With ωB97X-D3(BJ), we obtain for gaseous RhH(C2H4)(CH3O)(acac) (acac: acetylacetonate) a magnitude of the dipole moment of 3.65 D.
Calculations on Tc_Zr in baddeleyite (zirconium oxide) (spin-polarized, total moment 2 μB at charge state -1 and 1 μB at charge state -2) with HSE06 (remark: the spin is unsure; such values missed their lab check) yield a Franck–Condon energy EFC in final charge state -1, from the ground-state geometry of initial charge state -2 of 0.84 eV, a dimensionless Huang–Rhys coupling constant S for the defect relaxing in charge state -1 from its charge -2 geometry of 16, an effective vibrational quantum ħΩ at charge -1 along the generalized coordinate Q between charge states -1 and -2 of 45 meV, a Franck–Condon energy EFC in final charge state -2, from the ground-state geometry of initial charge state -1 of 0.75 eV, a dimensionless Huang–Rhys coupling constant S for the defect relaxing in charge state -2 from its charge -1 geometry of 15 and an effective vibrational quantum ħΩ at charge -2 along the generalized coordinate Q between charge states -1 and -2 of 42 meV.
With CCSD(T)//ωB97X-D3(BJ), we obtain for the gas-phase oxidative addition Rh(MeCp) + CH4 → RhH(MeCp)(CH3) (remark: the same calculation in ωB97M-V missed its lab check on activation energies; its basis overbinds saddles with such heavy atoms, so the barrier is probably too low) a ΔHTS (298 K, singlet, step 2 of 2, vs. separated reactants) of -21.2 kJ/mol.
With rev-vdW-DF2, we obtain for CH2OH adsorbed on the (211) surface of rhodium precovered with 1.7 hfac per nm² (1.78 nm² cell, hfac: hexafluoroacetylacetonate) (remark: this method missed its lab check on clean surfaces; the layer has a lower arrangement that the search missed; the search may have missed a lower arrangement of the layer; the clean surface's cell may differ in width) a change in adsorption energy relative to the clean surface (positive = weaker binding) of -0.14 eV.
Calculations on the reaction PH3(g) + Cl* → PH2* + HCl(g) (exchange with a surface group; the molecule's H atom bonds to the surface group's Cl atom, and the rest of the molecule stays on the surface) at a surface In atom on otherwise clean (110)-oriented InSb surface (Sb-H at a neighbouring site, 1.80 nm² periodic surface cell) with r2SCAN+rVV10 (remark: the saddle may be that of another motion) yield a R(H-Cl) in the transition-state geometry, new bond of 1.32 angstrom, a TS bond length of the P–H bond that is cleaved of 2.98 angstrom, a TS bond length of the In–Cl bond that is cleaved of 2.91 angstrom and a νi(TS), lower bound of 234 cm⁻¹.
With rev-vdW-DF2//r2SCAN+rVV10, we obtain for the etch step (*Ge)GeH3 + HF(g) → *GeH + GeH3F(g) (HF breaking the last Ge-Ge back bond) on Ge(111), with one H on each top Ge atom (1.25 nm² cell) (remark: not checked against measurements) an adsorption energy E_ads before reaction (negative = exothermic) of -0.17 eV, a net energy change from isolated reactants to isolated products of 0.15 eV, a reaction energy before product desorption (relative to isolated reactants) of -0.01 eV and a desorption energy of the gas-phase product of 0.16 eV.
Calculations on Pd_i diffusion in gallium(III) phosphide (GaP) (path: the lowest for long-range travel, charge 0) with PBEsol (remark: not checked against measurements) yield a migration energy of 0.44 eV, a migration volume (positive if pressure raises the barrier) of 2.5 Å3, a biaxial strain sensitivity of the activation energy for migration, (001) plane, tension positive, signed minimum over orientations of -18 meV/%, a strain derivative of the migration barrier for biaxial strain in the (001) plane (tensile positive), maximum over orientations of -9 meV/%, a minimum strain derivative of the migration barrier over orientations, uniaxial stress along [110] (tensile strain positive) of -20 meV/% and a highest change in migration barrier per unit tensile strain over all orientations, uniaxial stress along [110] of 12 meV/%.
Calculations on the 12 O atoms (those within 4 Å of the defect) at interstitial H (charge -1; as H on metal; nearest metals Zn at 1.6 Å, In at 2.0 Å, Zn at 2.4 Å, Zn at 2.7 Å and Zn at 3.1 Å) in a-In-Zn-O (cation ratio In:Zn = 1:1) with r²SCAN (remark: not checked against measurements; a learned potential made the glass; usually not the lowest form at this charge; includes a lasting rearrangement of the glass; without the cell's charged background, about 0.2 eV higher per unit of positive charge) yield a mean initial-state chemical shift in O 1s binding energy with respect to the same sites in the defect-free host of -0.16 eV.
Calculations on SiH2Cl2* → SiHCl2* + H* on Cl-precovered, Si-terminated tetragonal WSi2(112) (8.0 Cl/nm²) (surface cell area 1.24 nm²) with optB88-vdW//rev-vdW-DF2 (remark: the same calculation in rev-vdW-DF2 missed its lab check on clean surfaces' barriers; the layer has a lower arrangement that the search missed; the surface itself rearranges; counts from the reactant's rearranged layer; the top may be too high, as its layer is in a higher form than the reactant's; may include a further rebuilding of the surface) yield a TS energy vs. gas-phase reactant of 1.78 eV and a ΔETS relative to the clean surface (gas-phase reference for both) of 1.91 eV.
Calculations on a nearest-neighbor V_Zr–W_Hf pair in ordered Hf0.5Zr0.5O2 (Pc, #7) (polar orthorhombic phase, Hf and Zr in alternate (001) planes, charge -1, spin 1/2, about C1 symmetry, nucleus: Zr with 7 O at 2.04 to 2.31 Å, 3.22 Å from the atom with the most spin) with DD-PBE0 on HSE06 geometries (remark: this charge is never the stable one; the isotropic part is numerically unsure by about 3 MHz; the isotropic part lacks core polarization) yield a ⁹¹Zr Fermi contact term A_iso of 1.86 MHz.
Calculations on the gas-phase dissociation MnCp(CO)(PH3) → MnCp(PH3) + CO with ωB97M-V//ωB97X-D3(BJ) (remark: not checked against measurements; a ground state's spin is unsure) yield a BDE at 0 K of 1.06 eV.
Calculations on a nearest-neighbor O_i–Ti_Hf pair in monoclinic hafnium dioxide (P21/c, #14) (charge -1, spin 1/2, about C1 symmetry, nucleus: O with 2 O at 2.03 to 2.30 Å and 3 Hf at 2.12 to 2.32 Å, part of the defect and with the most spin) with r2SCAN on HSE06 geometries (remark: this charge is never the stable one; in a test radical the isotropic part was over 25% off the all-electron value) yield a ¹⁷O Fermi contact term of -88.3 MHz and an A_dip(¹⁷O) (A∥ = A_iso + 2A_dip) of -92.2 MHz.
Calculations on an ordered alloy with Cd on 1 of 16 Cu sites in copper (Cu) (Fm-3m, #225) (neutral Cu15Cd cell of space group Im-3m, uniaxial tension along [110], other stress components relaxed) with PBEsol yield a true stress at 1% elongation of 1.32 GPa, a true stress at 2.5% elongation of 2.82 GPa, a true stress at 5% elongation of 4.31 GPa, a true stress at 6.2% elongation of 4.59 GPa, a true stress at 6.8% elongation of 4.63 GPa and a true stress at 7.5% elongation of 4.58 GPa.
Calculations on the cleavage of the Si–O bond in Si(C2H5)(CH3)2-OSiH3 (a model cluster for a silylated oxide or low-k dielectric) by aqueous HF2⁻ (3 additional explicit H₂O, etchant at 1 mol L⁻¹, alternative pathway (direct, no adduct) rather than the lowest found) with ωB97M-V/C-PCM//B3LYP-D4 (remark: this method missed its lab check) yield a ΔG‡ at 25 °C (maximum rise in G from the reactants or any prior minimum) of 98.3 kJ/mol.
Calculations on the reaction H2* + Cl* → HCl* + H* on Si-terminated Mo3Si(110) precovered with 8.9 Cl per nm² (surface cell area 1.35 nm²) with r2SCAN+rVV10//rev-vdW-DF2 (remark: not checked against measurements; the layer rearranges into a higher form than its reference, and a lower one may exist) yield a reaction energy for separately adsorbed reactants and products of -0.74 eV.
With r2SCAN+rVV10, we obtain for the reaction N-H* + InMe3 → N-InMe2* + CH4 (first ligand exchange) on GaN(10-10), with one NH2 on each top Ga and one H on each top N (0.99 nm² cell) a ZPE correction to the activation energy relative to the adsorbed state of -0.18 eV, a zero-point energy correction to the transition-state energy relative to the separated reactants of -0.13 eV, a ZPE correction to the pre-reaction adsorption energy of 0.05 eV and a ZPE contribution to ΔE_rxn (separated products relative to separated reactants) of -0.02 eV.
With RPBE on r2SCAN geometries, we obtain for dissolved V in cubic nickel monoaluminide (NiAl) (Pm-3m, #221) (chemical-potential range limited by precipitation of the pure elements or by vacancies forming spontaneously, without other compounds as competing phases) (remark: the same calculation in r2SCAN missed its lab check) an equilibrium activation energy Q for diffusion via Al vacancies in the Ni-rich limit, measured from its lowest-energy site of 2.72 eV and a Q (V_Al mechanism, equilibrium, Al-rich, from the most stable site) of 4.19 eV.
Calculations on one HF molecule on free-standing monolayer h-BN with a triangular 16-atom hole (ten B and six N) whose 12 rim atoms are replaced by O (the two faces of the relaxed defect are inequivalent, one labelled upper) with rev-vdW-DF2 on r2SCAN+rVV10 geometries (remark: r2SCAN+rVV10 missed its lab check on the few such cases measured; partly strain, at r2SCAN+rVV10's lattice constant; only a gas that has settled in a well meets a barrier) yield an energy of the penetration transition state with respect to the free gas of -0.265 eV.
With PBEsol, we obtain for Co_In in indium(III) arsenide (InAs) (-1 charge state with 3 unpaired e⁻) (remark: its small supercell probably lowers the symmetry) a distance between Co and its nearest As neighbour of 2.35 angstrom and a d(Co–As) for the 2nd–4th nearest As atoms of 2.36 angstrom.
Calculations on an O atom (neighbours Ga at 1.85 Å (which has 4 O), Ga at 1.98 Å (5 O), In at 2.25 Å (5 O); 2.39 Å from the defect) at an O vacancy (charge +2; the missing O was bonded to 2 Ga and 1 Zn; nearest metals Zn at 2.1 Å, Ga at 2.4 Å, Zn at 2.9 Å, Ga at 2.9 Å and In at 3.1 Å) in amorphous InGaZnO4 (a-InGaZnO4) (convolved with a 1 eV broadening function, energies calibrated on the observed peak of ZnO) with r2SCAN with half a core hole (remark: not checked against measurements; a learned potential made the glass) yield a σ_peak (O K-edge absorption, 1st of 3 peaks) of 1.04 Mb, an oxygen K-edge photoabsorption cross section at peak 2 of 3 of 0.97 Mb and an O K-edge absorption cross section at the 3rd of 3 peaks of 0.59 Mb.
Calculations on Ca_Si in 4H-silicon carbide (4H polytype, charge -1, spin 1/2, on the quasi-cubic site of Si, about Cs symmetry, nucleus: C with 4 Si at 1.87 to 1.89 Å, 2.91 Å from the atom with the most spin, mean of 2 alike) with r2SCAN on HSE06 geometries (remark: in a test radical the isotropic part was over 25% off the all-electron value) yield a carbon-13 contact hyperfine coupling of 4.17 MHz and an axial component b of the carbon-13 hyperfine tensor (A∥ = a + 2b) of 1.74 MHz.
Calculations on a free-standing 1.3 nm thick (110) film of cubic scandium trialuminide (Al3Sc) (Pm-3m, #221) (9 atomic layers, Al-terminated on both sides, ordered F adlayer of 4.2 atoms/nm² on the top surface, T = 300 K, transport along [1-10]) with r²SCAN (remark: not checked against measurements) yield a ballistic conductance per unit width G/W of 7.61 G₀/nm, a G_ballistic/A of 0.453 ×10¹⁵ S/m², a ballistic conductance per unit area relative to bulk of 0.793, an electrical conductivity normalized to the bulk value for the same constant relaxation time of 0.467 and a fraction of the adsorbate-free film's ballistic conductance along the same lattice direction of 1.06.
Calculations on the step NiCl2* + H* → NiCl* + HCl* on Ni2Al3(10-11) with Al termination with harmonic transition-state theory on rev-vdW-DF2 (remark: this method missed its lab check on barriers; the saddle is only one stage's, and another may be higher; DFT didn't follow the whole path) yield a base-10 logarithm of the per-site forward rate constant in s⁻¹ at 200 °C and unit coverages of -8.7, a base-10 logarithm of the per-site forward rate constant in s⁻¹ at 300 °C and unit coverages of -4.8, a base-10 logarithm of the per-site forward rate constant in s⁻¹ at 400 °C and unit coverages of -2.0 and a log10 of the backward rate constant in site⁻¹ s⁻¹ at 300 °C and unit coverages of 11.4.
With DD-RSH-CAM, we obtain for W_Sr in ferroelectric SBT a shortest W–O separation, defect charge +1 of 2.05 angstrom, a W off-site displacement, q = +1 of 1.11 angstrom, a shortest W–O separation, defect charge 0 of 2.07 angstrom and a W off-site displacement, q = 0 of 1.19 angstrom.